First-principles data

formula  symmetry  method  near-Fermi-level density of states (DOS, window half-width ≈ 0.4 eV) [states/eV per atom]
monoclinic V3Co7  C2/m  DFT (PBEsol)  1.022